Simulation summary

Crystal	Space group	Functional	Theoretical E_g [eV]
Nb2Co7	C2/m	DFT-HSE06	0.0